Simulation summary

[AM05] ordered Ba0.5Sr0.5Sc2S2Se2 (C222, #21) (remark: doubtful: it includes the strain energy of another functional's geometry): mixing energy relative to BaSc2S2Se2 and SrSc2S2Se2 in the Cccm structure = 1.199 meV atom⁻¹